Computed values

DFT-PBEsol gives an atomically thin sheet of MgSnGe2O6 (R3, no. 146) (N = 2 layers) (remark: doubtful) a CBM depth below vacuum of 2.7 eV.
DFT-PBEsol predicts that the Au6Ag2In(0 1 0) surface (C2/m, no. 12) (6.3 Å thick film) has a mean density of states in a window of roughly ±0.2 eV centred on EF of 0.331 states/eV per atom.
DFT-PBEsol predicts that Pb4Sn3S5Se2 (Cm, no. 8) has a calculated highest occupied to lowest unoccupied eigenvalue gap of 0.000 eV.
DFT-PBEsol predicts that an O-on-N substitution (next to 2 Nb, 1 Ti and 3 W) in TiNbW2N4 (Amm2, no. 38) (site fraction 1/12) has an energy of substitution of 0.0 eV.
DFT-PBEsol gives a neutral C monovacancy (next to 2 Hf and 4 Ti) in Ti3Hf2C2N3 (Imm2, no. 44) (pure-element reservoirs, 50-atom supercell) a ΔEf of 1.1 eV.
DFT-r2SCAN gives a neutral Ba monovacancy (next to 2 Se and 4 Te) in ordered BaSe0.25Te0.75 (Cmmm, no. 65) (32 atoms/cell) a mean outward displacement of first-shell atoms from the defect site of 0.106 Å and a largest displacement of a host atom of 0.272 Å.
PBE0 predicts that Ga20SnP15Sb6 (Cm, no. 8) (remark: doubtful) has a maximum site-projected spin moment of 0.061 μ_B.
DFT-PBEsol gives the BaAgGa3(1 0 0) surface (I4mm, no. 107) (9.0 Å thick film) a work function φ of 3.5 eV.
DFT-HSE06 gives a neutral Hf antisite on the Zr site in Hf2ZrSiC4 (P3m1, no. 156) (32 atoms/cell) a calculated largest spacing between adjacent energy levels near the Fermi level of 1.770 eV and a calculated highest occupied to lowest unoccupied eigenvalue gap of 1.770 eV.
DFT-HSE06 predicts that La2Zn2AlIn (Cm) has a bulk modulus of 56 GPa.
r2SCAN+rVV10 gives Au substituting for Pd in Ti2IrPdCu2Al2 (P-4m2) (1 in 4) an energy of substitution of 0.6 eV.
DFT-PBEsol predicts that a Co-on-Ni substitution in MnNi2Zn (Fm-3m, no. 225) (site fraction 1/16) has a lattice constant a of 5.684 Å, an average bond length at the dopant site (8 nearest neighbors) of 2.455 Å and an atomic volume change ΔΩ/Ω0 of -0.170 %.
DFT-r2SCAN predicts that a neutral Rh monovacancy (site 2 of 2) in BaRh2Si9 (P-1, no. 2) (pure-element reservoirs, 48-atom supercell) has a ΔEf of 4.8 eV.
DFT-HSE06 predicts that an Ag-on-Au substitution (site 4 of 5) in MgAu14Cu (P4/mmm, no. 123) (site fraction 1/28) has an energy of substitution of 0.1 eV.
DFT-HSE06 predicts that MgCu2TiS4 (I-4, no. 82) has an enthalpy of formation of -1.0 eV atom⁻¹.
TPSS predicts that the Sr2Ag2ZrS5(0 1 0) surface (C2/m, no. 12) (7.7 Å thick film) (remark: doubtful: it includes the strain energy of another functional's geometry) has a surface energy γ of 0.5 J/m2.